{"compound": "amorphous Si36N22C28H54 (SiCN:H, [H] = 39 at.%)", "system": "reaction Si-H + H2S → Si-SH + H2 of one molecule with one Si-H bond, at one 1.5 Å bond picked for a low product, with the attacked Si bonded to 1 H, 1 N and 2 C, and the leaving H to 1 Si, with the molecule beside it, before it reacts", "method": "r2SCAN+rVV10", "remark": "the glass is a bond-switching model", "atoms-in-molecules (AIM) charge on the Si undergoing attack [e]": 2.83, "net Bader charge on the departing H [e]": -0.68, "partial charge (Bader) on the molecule's S [e]": 0.06, "net Bader charge on the transferring H [e]": -0.04}
{"compound": "reaction Mo(C6H6)2(g) + 4 O3(g) → Mo(s) + C6H6(g) + 6 CO2(g) + 3 H2(g)", "method": "rev-vdW-DF2", "remark": "this method missed its lab check, putting depositions too far uphill", "ΔEel for the reaction [eV]": -30.31, "Gibbs free energy of reaction at 200 °C and 1 bar partial pressure of each gas [eV]": -33.79, "Gibbs free energy of reaction at 300 °C and 1 bar partial pressure of each gas [eV]": -34.46, "Gibbs free energy of reaction at 400 °C and 1 bar partial pressure of each gas [eV]": -35.12}
{"compound": "uncovered Mo(110) vs. NH2/NH-terminated amorphous Si3N4 (4.3 and 4.3 per nm² respectively)", "system": "initial uptake of MoO2Cl2 after the inhibitor hexafluoroacetylacetone (enol) (100 Pa; a full layer wherever it stays), 10 Pa precursor partial pressure", "method": "transition-state theory on r2SCAN+rVV10 (no better than guessing on published processes)", "remark": "this method missed its lab check on sticking probabilities; first steps on ideal surfaces, not a film's selectivity; one patch of a glass that a learned potential made; the limits are for a further step that takes 1 s or no time; the slab has a lower form; this approach missed its lab check on selectivity; uptake on Mo(110) is rough; uptake on Si3N4 may be too high", "lower bound on the base-10 logarithm of the uptake rate on Mo(110) relative to Si3N4 at 250 °C": -1.4, "upper end of the range of log10(rate on Mo(110) / rate on Si3N4) for uptake at 250 °C": -0.3}
{"compound": "clean Pt(111) surface after uptake of 3.7 Br atoms/nm²", "system": "reaction Br(g) → Br(surface), 0.80 nm² surface cell", "method": "r2SCAN+rVV10", "remark": "this method missed its lab check; r2SCAN+rVV10's magnetism here may be an artefact", "average reaction energy from zero to this coverage [eV]": -2.85}
{"compound": "amorphous phase of In-Ga-Zn-O with 4:1:1 cation stoichiometry", "system": "O atom (bonded to 2 In and 1 Ga; to 3 In and 1 Ga without the defect; 2.10 Å from the defect) at an O vacancy (charge 0; the missing O was bonded to 2 In, 1 Ga and 1 Zn; nearest metals Ga at 1.3 Å, In at 2.0 Å, In at 2.4 Å, Zn at 2.5 Å and In at 3.5 Å)", "method": "r2SCAN meta-GGA", "remark": "such values missed their lab check; a learned potential made the glass", "C_Q (e²qQ/h) of ¹⁷O [MHz]": 4.92, "EFG tensor asymmetry": 0.28}
{"compound": "a Ga vacancy near the interface of Al2O3 on GaN(0001)", "system": "0.8 Å into the GaN from interface 1, the Ga face, (0001), of GaN against Al2O3, at a site bonded to 3 N + 1 O", "method": "r2SCAN meta-GGA", "remark": "one site in one model; the defect moves or rebonds away from this site; includes a wider rearrangement of the stack; not converged with the cell's size; the same calculation in HSE06 missed its lab check", "effective correlation energy U for defect charge q = +3 [eV]": 1.29, "effective correlation energy U for defect charge q = +2 [eV]": 0.50}
{"compound": "hydroxylated monoclinic ZrO2(-111), with 4.5 bridging OH per nm²", "system": "reaction O-H* + MoCl5 → O-MoCl4* + HCl at a full inhibitor layer of trimethoxy(propyl)silane (bound by Si(nPr)(OMe)3 + H* → SiC5H13O2* + CH4O; 2.3 per nm²), 1.33 nm² cell", "method": "HSE06-D3(BJ)//r2SCAN+rVV10", "remark": "not checked against measurements; a higher saddle may lie on the way; from a constrained structure, not a true saddle", "apparent barrier (transition state vs. separated reactants) [eV]": 2.29, "activation energy Ea referenced to the adsorbed state [eV]": 2.95, "ΔETS, inhibited minus uninhibited surface, each at its best site [eV]": 4.73}
{"compound": "monoclinic (P21/c) Hf0.5Zr0.5O2 with Ge on 6.25% of the cation sites", "system": "clamped to the polar phase's (001) plane at -2% biaxial strain, in its own lowest orientation, one quasi-random Hf15Zr15Ge2O64 cell", "method": "r2SCAN+rVV10", "effective coordination number of oxygen": 3.3, "mean O bond length [Å]": 2.099}
{"compound": "dissociation step *CHCCHCHC → *CCHCHC + *CH on the (10-11) facet of Ru", "method": "harmonic transition-state theory on r2SCAN+rVV10//rev-vdW-DF2", "remark": "the same calculation in rev-vdW-DF2 missed its lab check on barriers", "200 °C forward rate constant, log10(k/s⁻¹)": 7.3, "300 °C forward rate constant, log10(k/s⁻¹)": 8.3, "400 °C forward rate constant, log10(k/s⁻¹)": 9.0, "log10(k_rev/s⁻¹) at 300 °C, per site at unit coverages": -2.4}
{"compound": "bond-breaking step that turns adsorbed Al(CH3)3Br into adsorbed Al(CH3)3 plus bromine adatom on Al/Sc-terminated Al3Sc(111)", "method": "harmonic transition-state theory on r2SCAN+rVV10//rev-vdW-DF2", "remark": "the same calculation in rev-vdW-DF2 missed its lab check on barriers; an adsorbate has partly split", "200 °C forward rate constant, log10(k/s⁻¹)": 11.8, "300 °C forward rate constant, log10(k/s⁻¹)": 11.9, "400 °C forward rate constant, log10(k/s⁻¹)": 12.0}
{"compound": "Cl substituting for Ru at the Σ3 (112)[1-10] symmetric tilt grain boundary in RuAl with the CsCl structure", "system": "1 solute atom per 0.87 nm²", "method": "RPBE", "remark": "not checked against measurements", "minimum segregation energy over all sites, relative to a substitutional site in bulk RuAl (negative if bound) [eV]": -0.83}
{"compound": "a-HfO2 with a surface OH coverage of 6.7 per nm²", "system": "reaction Hf(NMe2)4 → HfC8H24N4(H)* (in which the surface's O-H bond parts, with what it took from the surface in brackets; Hf(NMe2)4 = tetrakis(dimethylamido)hafnium) at a full inhibitor layer of bis(dimethylamino)dimethylsilane (bound by SiMe2(NMe2)2 + H* → SiC4H12N* + C2H7N; 1.7 per nm²), 1.19 nm² supercell", "method": "rev-vdW-DF2//r2SCAN+rVV10", "remark": "not checked against measurements; a product has no bond to the surface, and might desorb; one patch of a glass that a learned potential made", "reaction energy to the adsorbed products, relative to the separated reactants [eV]": -0.11}
{"compound": "Cl-substituted, initially bare wurtzite ZnO(10-10) (1.5 O nm⁻² removed, 2 Cl added per O removed)", "system": "1.34 nm² surface cell", "method": "r2SCAN+rVV10", "remark": "from a provisional projection", "pre-modification mean ICOHP of the back bonds to O that survive, at surface Zn that becomes bonded to 1 added Cl [eV]": -2.19, "average Zn-O back-bond ICOHP after surface modification (unbroken bonds, surface Zn with 1 added Cl) [eV]": -2.01}
{"compound": "amorphous SiO2 with a surface Si-CH3 density of 4.1 nm⁻²", "system": "C atom (in a molecule with no bond to the surface; bonded to H and 2 C; one of 4 alike) of intact adsorbed benzotriazole, coverage = 0.69/nm2", "method": "HSE06 ΔSCF on r2SCAN+rVV10 geometries", "remark": "not checked against measurements; one small patch, and a learned potential made the glass", "core-level C 1s binding-energy shift (relative to C bonded to H and 2 C in gaseous benzotriazole, 1.38 and 1.41 Å from its heavy neighbours) [eV]": -1.33}
{"compound": "an O vacancy with added H and F near the interface of amorphous HfO2 on amorphous In2O3", "system": "0.6 Å into the amorphous In2O3 from interface 1", "method": "HSE06 hybrid DFT", "remark": "one site in one model; a lower structure may be missing; its depth differs with its charge; not checked against measurements", "binding energy (positive if bound) relative to a free H atom and a free F atom (charge +2 before and after) [eV]": 7.92, "binding energy (positive if bound) relative to a free H atom and a free F atom (Fermi level at the VBM of amorphous In2O3) [eV]": 7.92, "binding energy (positive if bound) relative to a free H atom and a free F atom (Fermi level at mid-gap of amorphous In2O3) [eV]": 7.92, "binding energy (positive if bound) relative to a free H atom and a free F atom (Fermi level at the CBM of amorphous In2O3) [eV]": 7.92}
{"compound": "gaseous ZnCl2", "system": "10 Pa in 100 Pa N2", "method": "unimolecular rate theory on CCSD(T)//PBE0-D3(BJ)", "remark": "the same calculation in ωB97M-V missed its lab check on main-group rates", "log10(k_max / s⁻¹) for total one-step unimolecular decomposition at 100 °C, with k_max an upper bound": -48.4, "log10(k_max / s⁻¹) for total one-step unimolecular decomposition at 200 °C, with k_max an upper bound": -35.9, "log10(k_max / s⁻¹) for total one-step unimolecular decomposition at 300 °C, with k_max an upper bound": -27.8, "log10(k_max / s⁻¹) for total one-step unimolecular decomposition at 400 °C, with k_max an upper bound": -22.1}